DFT results

## Al2Ag2Se3S (C2)
r²SCAN results
shear modulus G: 18 GPa
E: 49 GPa

## CuLiO2 (P2_1/c)
Meep, on r2SCAN+U with the gap of HSE06 results
wire-grid polarisation extinction ratio for 248 nm light: 18.5 dB
wire grid polarizer transmission (248 nm): 47 %

## NaHoF4 (I4/mcm)
r2SCAN0 results
ρ_calc: 5.73 g/cm³

## Be2Si6H11 (P-1)
r²SCAN results
magnetization M: 0.00 μ_B/atom

## Cu5Ga3Al2Se9S (C2), (001) surface
r²SCAN results
surface energy per unit area: 0.63 J m⁻²

## rock-salt ZrN (Fm-3m)
r2SCAN+rVV10 results
shear modulus G: 161 GPa
E: 403 GPa
experiment: shear modulus = 153 GPa (rock salt, average shear modulus), Young's modulus = 510 GPa (fcc)

## Ti7Be4PbSr6BaO26 (Cm)
r²SCAN results
ΔHf: -3.22 eV/atom

## La2CaBaO2F6 (Pmma)
r²SCAN results
ΔHf: -4.16 eV/atom

## Ag2ScCa (P4/mmm)
GGA-PBEsol results
ΔHf: -0.30 eV/atom

## IrB (F-43m)
HSE results
ΔHf: 0.03 eV/atom

## AlZnP2N5 (Cm), (010) slab
r²SCAN results
surface energy per unit area: 1.93 J m⁻²

## RuSeS (P2_13), temperature: 300
Boltzmann equation in the hybrid HSE06 results
directionally averaged HSE06 κL at 300 K: 30.9 W m-1 K-1
min. principal κL (300 K, BTE, HSE06): 30.88 W m-1 K-1
lattice thermal conductivity anisotropy ratio κ_max/κ_min at 300 K (BTE, HSE06): 1.00
HSE06 mean relative line width of the phonon modes at 300 K from the Peierls-Boltzmann equation: 0.23 %
off-diagonal share of the lattice thermal conductivity at 300 K in an HSE06 BTE calculation: 0.48 %

## AlNiSi (F-43m)
GGA-PBEsol results
square-wire resistivity ρ (w = 8 nm, T = 300 K): 15.3 μΩ-cm

## Mg11Cu2Sb8 (P-1)
HSE results
calculated band gap: 0.86 eV

## Rb2Mn3Te4 (Ibam)
r2SCAN+rVV10 results
largest site-resolved magnetic moment: 4.30 μ_B
μ0M: 0.00 T
E(lowest non-FM order) − E(FM): -223 meV per magnetic atom

## As3Te2 (R-3m)
r²SCAN results
transport spin polarization (negative if minority spins dominate): 0.00 %
minimum directional plasma frequency: 4.49 eV
maximum directional plasma frequency ωp,max: 5.61 eV
ρ0λ: 14.4 10⁻¹⁶ Ω m²
resistivity–mean free path product along the most favorable axis: 12.8 10⁻¹⁶ Ω m²
(ρλ)_max (worst axis): 19.3 10⁻¹⁶ Ω m²